- orthorhombic CsU2O4F5 [Cmcm]: DFT-r2SCAN 5p orbital population per Cs atom (occupied states) 6.0, occupied Cs 5p band center relative to the valence band maximum -5.48 eV, 6d orbital population per U atom (occupied states) 1.5, occupied U 6d band center relative to the valence band maximum -3.17 eV, 5f orbital population per U atom (occupied states) 2.6, occupied U 5f band center relative to the valence band maximum -1.48 eV
- tetragonal calcium iridium platinum germanide CaIrPtGe2 [I-4m2]: DFT-r2SCAN 5d orbital population per Ir atom (occupied states) 8.2, centre of gravity of the occupied Ir 5d states with respect to the Fermi energy -3.40 eV, 5d orbital population per Pt atom (occupied states) 9.0, centre of gravity of the occupied Pt 5d states with respect to the Fermi energy -4.49 eV, 4s orbital population per Ge atom (occupied states) 1.5, centre of gravity of the occupied Ge 4s states with respect to the Fermi energy -9.80 eV
- tetragonal intermetallic V2Ni2Pd [P4/mbm]: DFT-r2SCAN 3d orbital population per V atom (occupied states) 3.9, centre of gravity of the occupied V 3d states with respect to the Fermi energy -2.23 eV, 3d orbital population per Ni atom (occupied states) 8.8, centre of gravity of the occupied Ni 3d states with respect to the Fermi energy -2.73 eV, 4d orbital population per Pd atom (occupied states) 9.2, centre of gravity of the occupied Pd 4d states with respect to the Fermi energy -3.51 eV
- monoclinic Na2TeO3 [P2_1/c]: DFT-r2SCAN 5s orbital population per Te atom (occupied states) 1.3, occupied Te 5s band center relative to the valence band maximum -8.12 eV, 5p orbital population per Te atom (occupied states) 2.0, occupied Te 5p band center relative to the valence band maximum -4.10 eV, 2p orbital population per O atom (occupied states) 5.1, occupied O 2p band center relative to the valence band maximum -2.34 eV
- tetragonal cesium barium manganese fluoride CsBa2Mn2F11 [I4/mmm]: r2SCAN+U 5p orbital population per Cs atom (occupied states) 6.0, occupied Cs 5p band center relative to the valence band maximum -6.29 eV, 5p orbital population per Ba atom (occupied states) 6.0, occupied Ba 5p band center relative to the valence band maximum -10.85 eV, 3d orbital population per Mn atom (occupied states) 4.8, occupied Mn 3d band center relative to the valence band maximum -3.70 eV
- La4Ni3Rh [Pmm2]: DFT-r2SCAN 4d orbital population per Rh atom (occupied states) 8.4, centre of gravity of the occupied Rh 4d states with respect to the Fermi energy -2.42 eV
- rhombohedral rubidium cerium tungsten oxide Rb2CeW3O12 [R-3m]: DFT-r2SCAN 5d orbital population per W atom (occupied states) 3.0, occupied W 5d band center relative to the valence band maximum -4.35 eV, 2p orbital population per O atom (occupied states) 4.8, occupied O 2p band center relative to the valence band maximum -2.37 eV
- orthorhombic bismuth scandium tantalum oxide BiSc2TaO8 [Cmmm]: DFT-r2SCAN 5d orbital population per Ta atom (occupied states) 2.2, occupied Ta 5d band center relative to the valence band maximum -3.83 eV, 2p orbital population per O atom (occupied states) 4.9, occupied O 2p band center relative to the valence band maximum -2.35 eV